With r2SCAN+rVV10, we obtain for IrNi2Ge4 (space group R-3m) a density of states within about 0.2 eV of the Fermi level of 0.319 states/eV per atom.

With vdW-DF2, we obtain for IrCo3Al4 (space group P4/mmm, No. 123) a density of states within about 0.2 eV of the Fermi level of 0.539 states/eV per atom.

Calculations on TaCuAl (space group I4mm) with HSE06 yield a density of states within about 0.2 eV of the Fermi level of 0.306 states/eV per atom and a mean Fermi velocity of 6.750 10⁵ m/s.

Calculations on Ta2VMo (space group Fm-3m) with BEEF-vdW yield a density of states within about 0.2 eV of the Fermi level of 1.336 states/eV per atom, a mean Fermi velocity of 4.704 10⁵ m/s, a shear modulus (Hill average) of 64.02 GPa, a Young's modulus (Hill average) of 174.1 GPa, an elastic constant C11 of 309.1 GPa and an elastic constant C12 of 155.3 GPa.

Calculations on Cu3WAs2 (space group P-4m2) with r2SCAN+SOC yield a density of states within about 0.2 eV of the Fermi level of 0.300 states/eV per atom.

Calculations on YTiSe (space group P4/nmm) with r2SCAN+SOC yield a density of states within about 0.2 eV of the Fermi level of 0.401 states/eV per atom, a largest spin moment on one atom of 0.685 μB and a largest orbital moment on one atom, in size of 0.015 μB.

With PBEsol+SOC, we obtain for V2MoPd (space group P4/mmm, No. 123) a density of states within about 0.2 eV of the Fermi level of 1.177 states/eV per atom and a mean Fermi velocity of 2.742 10⁵ m/s.

With HSE06, we obtain for Ta4Co3 (space group P6/mmm, No. 191) a density of states within about 0.2 eV of the Fermi level of 0.612 states/eV per atom.

With WC, we obtain for FeB (space group P-6m2) (+2.25% biaxial strain in the (11-20) plane) a density of states within about 0.2 eV of the Fermi level of 0.476 states/eV per atom and a mean Fermi velocity of 3.396 10⁵ m/s.

Calculations on Al4PNSb2 (space group P-4m2, No. 115) with PBEsol yield a density of states within about 0.2 eV of the Fermi level of 0.116 states/eV per atom, a shear modulus (Hill average) of 29.69 GPa, a Young's modulus (Hill average) of 78.74 GPa, an elastic constant C11 of 117.3 GPa, an elastic constant C12 of 63.43 GPa and an elastic constant C13 of 59.31 GPa.

Calculations on FeSi (space group P6/mmm) (on the lattice of FeGe) with r2SCAN+rVV10 yield a density of states within about 0.2 eV of the Fermi level of 0.564 states/eV per atom, a spin polarisation near the Fermi level of -5.57 % and a largest spin moment on one atom of 2.286 μB.

Calculations on NiNbP2 (space group P6_3/mmc, No. 194) with PBEsol yield a density of states within about 0.2 eV of the Fermi level of 0.406 states/eV per atom, a shear modulus (Hill average) of 110.3 GPa, a Young's modulus (Hill average) of 279.1 GPa, an elastic constant C11 of 302.9 GPa, an elastic constant C12 of 144.0 GPa and an elastic constant C13 of 126.7 GPa.

Calculations on MnCoZn4 (space group P4/mmm, No. 123) with vdW-DF2 yield a density of states within about 0.2 eV of the Fermi level of 0.523 states/eV per atom, a spin polarisation near the Fermi level of -18.98 % and a largest spin moment on one atom of 2.446 μB.

With HSE06, we obtain for ScIr3Al2 (space group P4/mmm) a density of states within about 0.2 eV of the Fermi level of 0.158 states/eV per atom.

Calculations on Mg2Sc2Ni (space group I4/mmm, No. 139) (+2% biaxial strain in the (001) plane, other dimensions held) with PBEsol yield a density of states within about 0.2 eV of the Fermi level of 0.557 states/eV per atom, an energy relative to the unstrained cell of 6.988 meV/atom and a mean in-plane stress, positive in tension of 2.806 GPa.

With AM05, we obtain for InGa2SbAs4 (space group Pmm2, No. 25) a density of states within about 0.2 eV of the Fermi level of 0.290 states/eV per atom.

With PBEsol, we obtain for Ti4C2AsP (space group P-6m2, No. 187) (on the lattice of Ti4C2SbP) a density of states within about 0.2 eV of the Fermi level of 0.593 states/eV per atom.

With HSEsol, we obtain for AuSb (space group I4/mmm, No. 139) a density of states within about 0.2 eV of the Fermi level of 0.377 states/eV per atom and a mean Fermi velocity of 11.21 10⁵ m/s.

Calculations on ordered Ta0.5Nb0.5W0.5Mo0.5 (space group F-43m, No. 216) with HISS yield a density of states within about 0.2 eV of the Fermi level of 0.662 states/eV per atom and a mean Fermi velocity of 7.262 10⁵ m/s.

With MVS, we obtain for TaN2F4 (space group P-1, No. 2) (+1.5% uniaxial strain along [001]) a density of states within about 0.2 eV of the Fermi level of 0.706 states/eV per atom.

Calculations on Y4CNO2 (space group I4/mmm, No. 139) with WC yield a density of states within about 0.2 eV of the Fermi level of 0.187 states/eV per atom.

Calculations on LaNi2P2 (space group I4/mmm, No. 139) with PBEsol yield a density of states within about 0.2 eV of the Fermi level of 0.369 states/eV per atom, a Drude plasma energy (mean over directions) of 4.050 eV, a Drude plasma energy (in the basal plane) of 3.845 eV, a Drude plasma energy (along c) of 4.431 eV, a resistivity times mean free path, ρλ (mean over directions) of 15.08 10⁻¹⁶ Ω m² and a resistivity times mean free path, ρλ (in the basal plane) of 16.84 10⁻¹⁶ Ω m².

With LDA, we obtain for ordered W0.5Mo0.5Pt (space group Pmm2, No. 25) a density of states within about 0.2 eV of the Fermi level of 0.735 states/eV per atom and a mean Fermi velocity of 3.642 10⁵ m/s.

Calculations on HfMnAuRh (space group F-43m, No. 216) with PBEsol+SOC yield a density of states within about 0.2 eV of the Fermi level of 0.730 states/eV per atom, a largest spin moment on one atom of 3.838 μB and a largest orbital moment on one atom, in size of 0.027 μB.

Calculations on LiBeP (space group P6_3/mmc, No. 194) with M11-L yield a density of states within about 0.2 eV of the Fermi level of 0.053 states/eV per atom.

With PBEsol, we obtain for CrB-type HfPt a density of states within about 0.2 eV of the Fermi level of 0.444 states/eV per atom, a mean Fermi velocity of 4.519 10⁵ m/s, a shear modulus (Hill average) of 61.45 GPa, a Young's modulus (Hill average) of 166.8 GPa, a Poisson's ratio (Hill average) of 0.358 and a longitudinal speed of sound in a polycrystal of 4.034 km/s.

With r²SCAN, we obtain for W6SiAs (space group Pm-3, No. 200) a density of states within about 0.2 eV of the Fermi level of 0.470 states/eV per atom.

When MnSn2 (tetragonal, I4/mcm) is measured, the ordered moment is 2.33 μB (for Mn, 4.2 K). With HSE06, we obtain for manganese distannide (space group Pnnm, No. 58) (remark: not the ground state; doubtful: it relaxed to a cell whose proportions differ from the given one's by over 8%) a density of states within about 0.2 eV of the Fermi level of 0.309 states/eV per atom, a spin polarisation near the Fermi level of -9.23 % and a largest spin moment on one atom of 4.248 μB.

With HSE06, we obtain for FeCo2Pt (space group P4/mmm, No. 123) a density of states within about 0.2 eV of the Fermi level of 0.273 states/eV per atom, a spin polarisation near the Fermi level of -15.12 %, an elastic constant C11 of 67.54 GPa, an elastic constant C12 of 265.3 GPa, an elastic constant C13 of 192.1 GPa and an elastic constant C33 of 212.3 GPa.

Calculations on Ta3Rh (space group Pm-3n, No. 223) with HISS+SOC yield a density of states within about 0.2 eV of the Fermi level of 0.254 states/eV per atom.

Calculations on ScRuNiAl (space group F-43m, No. 216) with r²SCAN yield a density of states within about 0.2 eV of the Fermi level of 0.225 states/eV per atom, a mean Fermi velocity of 3.877 10⁵ m/s, a shear modulus (Hill average) of 89.18 GPa, a Young's modulus (Hill average) of 226.5 GPa, an elastic constant C11 of 283.6 GPa and an elastic constant C12 of 104.5 GPa.

With SG4, we obtain for TiTaNb6 (space group Amm2, No. 38) a density of states within about 0.2 eV of the Fermi level of 1.517 states/eV per atom.